First-principles data

Within r2SCAN+rVV10, a surface Si atom (bonded to 2 Si and 4 Ti, and to Si of the adsorbate; 0.1 Å above the adsorbate-free surface's top heavy atom; one of 2 alike) beside intact adsorbed SiH3 on clean C54-TiSi<sub>2</sub>(001) (surface concentration Γ = 0.64 nm⁻²) (remark: the thin slab distorts; the surface is metastable, as it has a lower form) is found to have a smallest bond length d(Si–Si) of 2.53 Å, a longest Si-Si bond distance of 2.56 Å, a Si-Ti bond length (min) of 2.54 Å, a Si-Ti bond length (max) of 2.97 Å and a Si–Si(adsorbate) bond length of 2.33 Å.
Within r2SCAN+rVV10, a surface Si atom (bonded to 3 Si, and to N of the adsorbate; 1.4 Å below the adsorbate-free surface's top heavy atom) beside reacted Ti(NMe2)4 (split into C6H18FN3Ti (with F from the slab, with no bond to the surface) and C2H6N (on Si)) on Si(100)-(2×1):F with F–Si–Si–F dimers (surface concentration Γ = 0.85 nm⁻²) (remark: other products may be lower) is found to have a smallest bond length d(Si–Si) of 2.36 Å, a longest Si-Si bond distance of 2.49 Å and a surface–adsorbate Si–N bond length of 1.72 Å.